Calculated properties

an isolated pair of neutral Ca and Y atoms, lowest electronic state found, relative to the separate atoms | scalar-relativistic CCSD(T) (remark: not checked against measurements) | V(r = 1.5 Å) 22.56 eV | V(r = 1.6 Å) 16.07 eV | V(r = 1.8 Å) 8.477 eV | V(r = 2 Å) 4.734 eV | V(r = 2.6 Å) 0.959 eV | V(r = 2.8 Å) 0.489 eV
pair of neutral W and Bi atoms in vacuum, lowest electronic state found, relative to the separate atoms | scalar-relativistic PBE0 (remark: not checked against measurements; lacks spin-orbit coupling, which matters here) | V(r = 2 Å) 2.840 eV | V(r = 2.2 Å) -0.762 eV | V(r = 2.4 Å) -2.029 eV
pair of neutral Se and Au atoms in vacuum, lowest electronic state found, relative to the separate atoms | scalar-relativistic ωB97M-V (remark: not checked against measurements) | V(r = 0.8 Å) 575.2 eV | V(r = 0.9 Å) 354.1 eV | V(r = 1 Å) 219.6 eV | V(r = 1.1 Å) 136.2 eV | V(r = 1.2 Å) 84.70 eV | V(r = 1.3 Å) 52.67 eV
pair of neutral N and Pd atoms in vacuum, lowest electronic state found, relative to the separate atoms | scalar-relativistic PBE0 (remark: not checked against measurements) | V(r = 0.45 Å) 888.0 eV | V(r = 0.5 Å) 660.1 eV | V(r = 0.6 Å) 362.4 eV | V(r = 0.7 Å) 197.8 eV | V(r = 0.8 Å) 110.1 eV | V(r = 0.9 Å) 62.63 eV
pair of neutral Ne and La atoms in vacuum, lowest electronic state found, relative to the separate atoms | scalar-relativistic Hartree-Fock (remark: not checked against measurements) | V(r = 0.5 Å) 1060.6 eV | V(r = 0.6 Å) 625.1 eV | V(r = 0.7 Å) 383.5 eV | V(r = 0.8 Å) 233.4 eV | V(r = 0.9 Å) 143.8 eV | V(r = 1 Å) 91.42 eV
pair of neutral S and Xe atoms in vacuum, lowest electronic state found, relative to the separate atoms | scalar-relativistic r2SCAN (remark: not checked against measurements) | V(r = 0.6 Å) 929.5 eV | V(r = 0.7 Å) 562.1 eV | V(r = 0.8 Å) 357.5 eV | V(r = 0.9 Å) 240.2 eV | V(r = 1 Å) 165.3 eV | V(r = 1.1 Å) 114.1 eV
an isolated pair of neutral Rh and I atoms, lowest electronic state found, relative to the separate atoms | scalar-relativistic LDA (remark: not checked against measurements) | V(r = 0.35 Å) 8940.9 eV | V(r = 0.4 Å) 6175.8 eV | V(r = 0.45 Å) 4465.7 eV | V(r = 0.5 Å) 3320.4 eV | V(r = 0.6 Å) 1886.3 eV | V(r = 0.7 Å) 1085.1 eV
pair of neutral Ga and Hf atoms in vacuum, lowest electronic state found, relative to the separate atoms | scalar-relativistic LDA (remark: not checked against measurements; lacks spin-orbit coupling, which matters here) | V(r = 1.6 Å) 10.20 eV | V(r = 1.8 Å) 3.172 eV | V(r = 2 Å) -0.188 eV | V(r = 2.2 Å) -1.711 eV | V(r = 2.4 Å) -2.457 eV
pair of neutral Al and Bi atoms in vacuum, lowest electronic state found, relative to the separate atoms | scalar-relativistic PBE0 (remark: not checked against measurements; lacks spin-orbit coupling, which matters here) | V(r = 1 Å) 136.6 eV | V(r = 1.1 Å) 88.48 eV | V(r = 1.2 Å) 58.46 eV | V(r = 1.3 Å) 39.12 eV | V(r = 1.4 Å) 26.25 eV | V(r = 1.5 Å) 17.48 eV
pair of neutral He and Zn atoms in vacuum, lowest electronic state found, relative to the separate atoms | scalar-relativistic PBE0 (remark: not checked against measurements) | V(r = 0.05 Å) 11768.2 eV | V(r = 0.07 Å) 7389.0 eV | V(r = 0.1 Å) 4339.9 eV | V(r = 0.125 Å) 3038.9 eV | V(r = 0.15 Å) 2226.5 eV | V(r = 0.2 Å) 1287.1 eV
an isolated pair of neutral Se and Ir atoms, lowest electronic state found, relative to the separate atoms | scalar-relativistic PBE0 (remark: not checked against measurements) | V(r = 0.8 Å) 539.1 eV | V(r = 0.9 Å) 331.3 eV | V(r = 1 Å) 205.9 eV
an isolated pair of neutral Fe and Cd atoms, lowest electronic state found, relative to the separate atoms | scalar-relativistic PBE0 (remark: not checked against measurements) | V(r = 2.2 Å) 0.782 eV | V(r = 2.4 Å) 0.251 eV | V(r = 2.6 Å) 0.066 eV
pair of neutral Al and Cu atoms in vacuum, lowest electronic state found, relative to the separate atoms | scalar-relativistic CCSD(T) (remark: not checked against measurements) | V(r = 0.5 Å) 742.8 eV | V(r = 0.6 Å) 429.3 eV | V(r = 0.7 Å) 258.5 eV | V(r = 0.8 Å) 151.9 eV | V(r = 0.9 Å) 89.53 eV | V(r = 1 Å) 54.33 eV
pair of neutral Ga and Pb atoms in vacuum, lowest electronic state found, relative to the separate atoms | scalar-relativistic ωB97M-V (remark: not checked against measurements; lacks spin-orbit coupling, which matters here) | V(r = 1.8 Å) 5.401 eV | V(r = 2 Å) 1.482 eV | V(r = 2.2 Å) -0.508 eV | V(r = 2.4 Å) -1.425 eV
pair of neutral Y and Mo atoms in vacuum, lowest electronic state found, relative to the separate atoms | scalar-relativistic MP2 (remark: not checked against measurements) | V(r = 0.3 Å) 9996.0 eV | V(r = 0.45 Å) 3394.8 eV | V(r = 0.5 Å) 2424.4 eV | V(r = 0.6 Å) 1342.1 eV | V(r = 0.7 Å) 806.0 eV | V(r = 0.8 Å) 500.0 eV
pair of neutral Ca and Os atoms in vacuum, lowest electronic state found, relative to the separate atoms | scalar-relativistic PBE0 (remark: not checked against measurements; lacks spin-orbit coupling, which matters here) | V(r = 1.6 Å) 5.737 eV | V(r = 1.8 Å) 1.088 eV | V(r = 2 Å) -0.511 eV | V(r = 2.2 Å) -1.288 eV
an isolated pair of neutral V and Ba atoms, lowest electronic state found, relative to the separate atoms | scalar-relativistic LDA (remark: not checked against measurements) | V(r = 0.7 Å) 629.4 eV | V(r = 0.8 Å) 393.6 eV | V(r = 0.9 Å) 253.3 eV | V(r = 1 Å) 161.3 eV | V(r = 1.1 Å) 103.7 eV | V(r = 1.2 Å) 68.29 eV
pair of neutral Co and Os atoms in vacuum, lowest electronic state found, relative to the separate atoms | scalar-relativistic LDA (remark: not checked against measurements; lacks spin-orbit coupling, which matters here) | V(r = 1.6 Å) 0.007 eV | V(r = 1.8 Å) -4.186 eV | V(r = 2 Å) -5.179 eV
pair of neutral Ar and Cs atoms in vacuum, lowest electronic state found, relative to the separate atoms | scalar-relativistic Hartree-Fock (remark: not checked against measurements) | V(r = 1.2 Å) 100.6 eV | V(r = 1.3 Å) 72.79 eV | V(r = 1.4 Å) 53.58 eV | V(r = 1.5 Å) 39.65 eV | V(r = 1.6 Å) 29.59 eV | V(r = 1.8 Å) 16.65 eV
an isolated pair of neutral Mn and Mo atoms, lowest electronic state found, relative to the separate atoms | scalar-relativistic r2SCAN (remark: not checked against measurements) | V(r = 2 Å) -0.355 eV | V(r = 2.2 Å) -0.691 eV
pair of neutral Cr and Pd atoms in vacuum, lowest electronic state found, relative to the separate atoms | scalar-relativistic LDA (remark: not checked against measurements) | V(r = 0.6 Å) 993.2 eV | V(r = 0.7 Å) 543.6 eV | V(r = 0.8 Å) 310.1 eV | V(r = 0.9 Å) 184.0 eV | V(r = 1 Å) 111.8 eV | V(r = 1.1 Å) 68.05 eV
pair of neutral Co and Se atoms in vacuum, lowest electronic state found, relative to the separate atoms | scalar-relativistic Hartree-Fock (remark: not checked against measurements) | V(r = 1.2 Å) 42.79 eV | V(r = 1.3 Å) 27.42 eV | V(r = 1.4 Å) 17.55 eV | V(r = 1.5 Å) 11.08 eV | V(r = 1.6 Å) 6.791 eV | V(r = 1.8 Å) 2.089 eV
pair of neutral As and Kr atoms in vacuum, lowest electronic state found, relative to the separate atoms | scalar-relativistic LDA (remark: not checked against measurements) | V(r = 2.2 Å) 1.560 eV | V(r = 2.4 Å) 1.078 eV | V(r = 2.6 Å) 0.623 eV | V(r = 2.8 Å) 0.255 eV | V(r = 3 Å) 0.071 eV | V(r = 3.25 Å) -0.027 eV
pair of neutral Ba and Hg atoms in vacuum, lowest electronic state found, relative to the separate atoms | scalar-relativistic Hartree-Fock (remark: not checked against measurements) | V(r = 2.6 Å) 2.037 eV | V(r = 2.8 Å) 1.246 eV | V(r = 3 Å) 0.838 eV | V(r = 3.25 Å) 0.619 eV | V(r = 3.5 Å) 0.362 eV
pair of neutral Kr and Tl atoms in vacuum, lowest electronic state found, relative to the separate atoms | scalar-relativistic Hartree-Fock (remark: not checked against measurements; lacks spin-orbit coupling, which matters here) | V(r = 1.8 Å) 14.13 eV | V(r = 2 Å) 7.537 eV | V(r = 2.2 Å) 4.115 eV | V(r = 2.4 Å) 2.282 eV | V(r = 2.6 Å) 1.277 eV | V(r = 2.8 Å) 0.717 eV
an isolated pair of neutral Al and Xe atoms, lowest electronic state found, relative to the separate atoms | scalar-relativistic r2SCAN (remark: not checked against measurements) | V(r = 1.2 Å) 67.84 eV | V(r = 1.3 Å) 49.15 eV | V(r = 1.4 Å) 35.51 eV | V(r = 1.5 Å) 25.52 eV | V(r = 1.6 Å) 18.25 eV | V(r = 1.8 Å) 9.293 eV
pair of neutral Ni and Se atoms in vacuum, lowest electronic state found, relative to the separate atoms | scalar-relativistic ωB97M-V (remark: not checked against measurements) | V(r = 2 Å) -2.615 eV
an isolated pair of neutral Ca and Ni atoms, lowest electronic state found, relative to the separate atoms | scalar-relativistic CCSD(T) (remark: not checked against measurements) | V(r = 0.5 Å) 1049.4 eV | V(r = 0.6 Å) 546.0 eV | V(r = 0.7 Å) 295.1 eV | V(r = 0.8 Å) 169.3 eV | V(r = 0.9 Å) 101.9 eV | V(r = 1 Å) 62.63 eV
pair of neutral Be and Tc atoms in vacuum, lowest electronic state found, relative to the separate atoms | scalar-relativistic r2SCAN (remark: not checked against measurements) | V(r = 0.1 Å) 11639.0 eV | V(r = 0.125 Å) 8010.5 eV | V(r = 0.15 Å) 5790.4 eV | V(r = 0.2 Å) 3389.3 eV | V(r = 0.25 Å) 2201.3 eV | V(r = 0.3 Å) 1491.7 eV
pair of neutral Al and Sb atoms in vacuum, lowest electronic state found, relative to the separate atoms | scalar-relativistic MP2 (remark: not checked against measurements; the basis may hold a barely bound electron too tightly) | V(r = 0.4 Å) 2353.0 eV
pair of neutral C and Co atoms in vacuum, lowest electronic state found, relative to the separate atoms | scalar-relativistic CCSD(T) (remark: not checked against measurements) | V(r = 0.1 Å) 11471.1 eV | V(r = 0.125 Å) 7986.5 eV | V(r = 0.15 Å) 5808.7 eV | V(r = 0.2 Å) 3312.8 eV | V(r = 0.25 Å) 2033.9 eV | V(r = 0.3 Å) 1330.8 eV
pair of neutral Ne and In atoms in vacuum, lowest electronic state found, relative to the separate atoms | scalar-relativistic PBE0 (remark: not checked against measurements) | V(r = 1.8 Å) 2.868 eV | V(r = 2 Å) 1.386 eV | V(r = 2.2 Å) 0.688 eV | V(r = 2.4 Å) 0.342 eV | V(r = 2.6 Å) 0.165 eV | V(r = 2.8 Å) 0.075 eV